Computed values

r²SCAN shifted to the HSE06 gap run on K4ScNp3O12 (Im-3m) finished: α_dir(589 nm) = 0.00 per μm, ideal solar cell efficiency for a 0.5 μm thick absorber with direct absorption only = 7.2 %
r²SCAN+rVV10 shifted to the HSE06 gap run on Ca4As2Te (Fd-3m) finished: α_dir(589 nm) = 0.00 per μm, ideal solar cell efficiency for a 0.5 μm thick absorber with direct absorption only = 6.6 %
r²SCAN shifted to the HSE06 gap run on skutterudite ThOs4As12 finished: α_dir(589 nm) = 40 per μm, ideal solar cell efficiency for a 0.5 μm thick absorber with direct absorption only = 16.6 %
r²SCAN shifted to the HSE06 gap run on Pr2Pd2O7 (Fd-3m) finished: α_dir(589 nm) = 0.00 per μm, ideal solar cell efficiency for a 0.5 μm thick absorber with direct absorption only = 5.8 %
r²SCAN+rVV10 shifted to the HSE06 gap run on KBaHgBi (F-43m) finished: α_dir(589 nm) = 90 per μm, ideal solar cell efficiency for a 0.5 μm thick absorber with direct absorption only = 24.1 %
r²SCAN shifted to the HSE06 gap run on Sc2RhAl (F-43m) finished: α_dir(589 nm) = 120 per μm, ideal solar cell efficiency for a 0.5 μm thick absorber with direct absorption only = 13.4 %
r²SCAN+rVV10 shifted to the HSE06 gap run on half-Heusler ThRhSb finished: α_dir(589 nm) = 61 per μm, ideal solar cell efficiency for a 0.5 μm thick absorber with direct absorption only = 19.1 %
r²SCAN+rVV10 shifted to the HSE06 gap run on Cs2NbBr6 (Fm-3m) finished: α_dir(589 nm) = 0.00 per μm, ideal solar cell efficiency for a 0.5 μm thick absorber with direct absorption only = 9.2 %
r²SCAN shifted to the HSE06 gap run on ScRhZn4 (F-43m) finished: α_dir(589 nm) = 83 per μm, ideal solar cell efficiency for a 0.5 μm thick absorber with direct absorption only = 13.2 %
r²SCAN+rVV10 shifted to the HSE06 gap run on CsPaS3 (Pm-3m) finished: α_dir(589 nm) = 2.4 per μm, ideal solar cell efficiency for a 0.5 μm thick absorber with direct absorption only = 20.8 %
r²SCAN+rVV10 shifted to the HSE06 gap run on Cs2AgInCl6 double perovskite (Fm-3m) finished: α_dir(589 nm) = 0.00 per μm, ideal solar cell efficiency for a 0.5 μm thick absorber with direct absorption only = 5.0 %
r²SCAN+U shifted to the HSE06 gap run on pyrochlore Mn2Sb2O7 finished: α_dir(589 nm) = 0.13 per μm, ideal solar cell efficiency for a 0.5 μm thick absorber with direct absorption only = 6.5 %
r²SCAN+rVV10 shifted to the HSE06 gap run on half-Heusler CePtBi finished: α_dir(589 nm) = 54 per μm, ideal solar cell efficiency for a 0.5 μm thick absorber with direct absorption only = 0.1 %
r²SCAN shifted to the HSE06 gap run on VRhSn (F-43m) finished: α_dir(589 nm) = 88 per μm, ideal solar cell efficiency for a 0.5 μm thick absorber with direct absorption only = 21.3 %
r²SCAN shifted to the HSE06 gap run on NbRuAs (F-43m) finished: α_dir(589 nm) = 0.00 per μm, ideal solar cell efficiency for a 0.5 μm thick absorber with direct absorption only = 4.3 %
r²SCAN shifted to the HSE06 gap+SOC run on TlAg3TiTe4 (P-43m) finished: α_dir(589 nm) = 1.4 per μm, ideal solar cell efficiency for a 0.5 μm thick absorber with direct absorption only = 16.1 %